{"compound": "Si3≡Si• dangling bond near the SiO2/Si(001) interface, model 3", "system": "0.9 Å deep in Si, measured from interface 2", "method": "TASK", "remark": "one site in one model; one charge is only metastable; the same calculation in HSE06 failed its lab check", "E(+1/0) − E_V, with E_V of Si [eV]": -0.42}
{"compound": "Si4O5N2 on Si(001)", "system": "Si dangling bond (backed by three Si, a model of the Pb1 centre) with added SH near the interface, 1.1 Å into the Si from interface 2", "method": "TASK", "remark": "one site in one model; one charge is only metastable; a lower structure may be missing; the passivant also bonds to other atoms; the same calculation in HSE06 missed its lab check", "E(+2/+1) − E_V, with E_V of Si [eV]": -0.59}
{"compound": "interstitial H near the interface of HfO2/SiO2 on Si(110)", "system": "1.7 Å into the amorphous SiO2 from interface 4, the lower (110) face of Si against SiO2, bonded to 1 O at charge +1, bonded to 2 Hf at charge -1", "method": "DFT-r2SCAN", "remark": "one site in one model; its depth differs with its charge; the same calculation in HSE06 missed its lab check", "E(+1/-1) − E_V, with E_V of Si [eV]": 0.56}
{"compound": "an O vacancy near the interface of Hf0.5Zr0.5O2/SiO2 on Si(001)", "system": "0.1 Å into the amorphous Hf0.5Zr0.5O2 from interface 3, the second interface of SiO2 with Hf0.5Zr0.5O2, at a site bonded to 1 Si + 1 Zr", "method": "HISS", "remark": "one site in one model; a metastable level in HSE06; a lower structure may be missing; the same calculation in HSE06 missed its lab check", "E(+2/+1) − E_V, with E_V of Si [eV]": 0.74}
{"compound": "single Si vacancy in the near-interface region of HfO2 on (001)-oriented Si", "system": "1.7 Å inside the Si from Si/HfO2 interface 1 (top (001) face of Si), site with 4 bonds to Si", "method": "HISS", "remark": "one site in one model; a metastable level in HSE06; not converged with the cell's size; the same calculation in HSE06 missed its lab check", "E(0/-1) − E_V, with E_V of Si [eV]": 0.74}
{"compound": "H interstitial near the Si(001) interface with Si3N4", "system": "1.0 Å into Si from interface 1, 1 N bond(s) at q = +1, 1 Si bond(s) at q = -1", "method": "DFT-r2SCAN", "remark": "one site in one model; a metastable level in HSE06; the same calculation in HSE06 missed its lab check", "E(0/-1) − E_V, with E_V of Si [eV]": 0.24}
{"compound": "V_N near the Si2N2O/Si(001) interface", "system": "2.6 Å from interface 2 in a-Si2N2O, coordinated by 3 Si", "method": "TASK", "remark": "one site in one model; one charge is only metastable; the defect moves or rebonds away from this site; a lower state of another sort isn't counted; the same calculation in HSE06 missed its lab check", "E(0/-1) − E_V, with E_V of Si [eV]": 1.39}
{"compound": "V_O near an interface of ZrO2/SiO2/Si(001)", "system": "interface 1: SiO2 on upper Si(001) face, distance into amorphous SiO2: 2.2 Å, nearest neighbors of site: 2 Si", "method": "HISS", "remark": "one site in one model; one charge is only metastable; not converged with the cell's size; the same calculation in HSE06 missed its lab check", "E(+2/+1) − E_V, with E_V of Si [eV]": -0.62, "E(+2/0) − E_V, with E_V of Si [eV]": -0.75, "E(+1/0) − E_V, with E_V of Si [eV]": -0.89}
{"compound": "an O vacancy with added H near the interface of Al2O3 on Si(001)", "system": "0.2 Å into the amorphous Al2O3 from interface 1, the upper (001) face of Si against Al2O3", "method": "TASK", "remark": "one site in one model; its depth differs with its charge; the same calculation in HSE06 missed its lab check", "E(+1/-1) − E_V, with E_V of Si [eV]": 0.66}